wurtzite ZnO (P63mc), vacancy of Zn next to interstitial H, net spin 1 μB at charge 0 and 0 μB at charge -1
functional: r²SCAN + one-dimensional multiphonon theory with HSE06 coupling
remark: depends on the cell's size; such values missed their lab check badly, and real capture can be far faster
σ_n (direct multiphonon, 300 K, q = 0): 1e-20 cm²

GaP, point defect Li_Ga, N↑ − N↓ equivalent to 1 μB at q = -1 and 0 μB at q = -2
functional: HSE06 + one-dimensional multiphonon theory
remark: from an extrapolated curve; other routes probably dominate; such values missed their lab check badly, and real capture can be far faster
hole-capture cross section of the -2 charge state at room temperature, direct multiphonon process: 2.8e-14 cm²
hole-capture cross section of the -2 charge state at 150 K, direct multiphonon process: 1.2e-14 cm²
hole-capture cross section of the -2 charge state at 450 K, direct multiphonon process: 5.6e-14 cm²
direct multiphonon rate coefficient for hole capture at room temperature into the defect with initial charge q = -2: 4e-07 cm³/s
activation energy of the hole capture cross section near 300 K for charge state -2: 0.04 eV

4H-CSi (#186), Si_C–Oᵢ center, quasi-cubic C site, spin moment 1 μB in charge state +1 and 0 μB in charge state 0
functional: r²SCAN + one-dimensional multiphonon theory with HSE06 coupling
remark: one charge is never the lowest (negative U); the carrier changes its orbital on the way; other routes probably dominate; such values missed their lab check badly, and real capture can be far faster
σ_n (direct multiphonon, 300 K, q = +1): 8.2e-18 cm²

alpha-Al2O3 (R-3c), W on Al's site, net spin 0 μB at charge +3 and 1 μB at charge +2
functional: r²SCAN + one-dimensional multiphonon theory with HSE06 coupling
remark: a lower state was found; the repulsion is overstated; such values missed their lab check badly, and real capture can be far faster
hole-capture cross section of the +2 charge state at room temperature, direct multiphonon process: 1.2e-23 cm²

AsGa, Si_As–Va_As center, N↑ − N↓ equivalent to 0 μB at q = 0 and 1 μB at q = -1
functional: HISS + one-dimensional multiphonon theory with HSE06 coupling
remark: one charge is never the lowest (negative U); such values missed their lab check badly, and real capture can be far faster
σ_n (direct multiphonon, 300 K, q = 0): 1.7e-15 cm²

β-N₄Si₃, Ti_Si–Va_N center, N site in a shell of 3 Si, mean radius 1.74 Å, charge states -2 and -3 with net moments of 1 μB and 2 μB respectively
functional: HISS + one-dimensional multiphonon theory with HSE06 coupling
remark: the spin is unsure; the repulsion is overstated; such values missed their lab check badly, and real capture can be far faster
σ_n (direct multiphonon, 300 K, q = -2): 1.3e-20 cm²

GaInO₄Zn (#10), Fᵢ–Fᵢ center, cation-ordered structure, total magnetic moment 1 μB for q = -1 and 0 μB for q = -2, metastable configuration at q = -2
functional: r²SCAN + one-dimensional multiphonon theory with HSE06 coupling
remark: one charge is never the lowest (negative U); other routes probably dominate; such values missed their lab check badly, and real capture can be far faster
σ_n (direct multiphonon, 300 K, q = -1): 3.2e-18 cm²

AlN, vanadium atom occupying an Al lattice site, N↑ − N↓ equivalent to 1 μB at q = +1 and 2 μB at q = 0
functional: r²SCAN + one-dimensional multiphonon theory with HSE06 coupling
remark: other routes probably dominate; such values missed their lab check badly, and real capture can be far faster
σ_n (direct multiphonon, 300 K, q = +1): 1.5e-24 cm²

beta-Ga₂O₃, point defect Au_Ga, Ga site in a shell of 6 O, mean radius 2.00 Å, charge states +2 and +1 with net moments of 0 μB and 1 μB respectively
functional: HISS + one-dimensional multiphonon theory with HSE06 coupling
remark: the host also self-traps holes; the repulsion is overstated; such values missed their lab check badly, and real capture can be far faster
hole-capture cross section of the +1 charge state at room temperature, direct multiphonon process: 1.7e-20 cm²

monoclinic HfO2 (P21/c), Si on Hf's site next to Si on Hf's site, net spin 1 μB at charge +1 and 0 μB at charge 0
functional: r²SCAN + one-dimensional multiphonon theory with HSE06 coupling
remark: the host also self-traps holes; from an extrapolated curve; such values missed their lab check badly, and real capture can be far faster
hole-capture cross section of the 0 charge state at room temperature, direct multiphonon process: 7.4e-18 cm²

GaN, Mg_Ga–Zn_Ga center, N↑ − N↓ equivalent to 1 μB at q = -1 and 0 μB at q = -2
functional: r²SCAN + one-dimensional multiphonon theory with HSE06 coupling
remark: the pair isn't bound at some charges; from an extrapolated curve; other routes probably dominate; such values missed their lab check badly, and real capture can be far faster
hole-capture cross section of the -2 charge state at room temperature, direct multiphonon process: 2.1e-14 cm²

hexagonal La2O3 (P-3m1), Cu on La's site, net spin 0 μB at charge 0 and 1 μB at charge -1
functional: r²SCAN + one-dimensional multiphonon theory with HSE06 coupling
remark: it has rearranged away from the named sites; such values missed their lab check badly, and real capture can be far faster
σ_n (direct multiphonon, 300 K, q = 0): 1.8e-24 cm²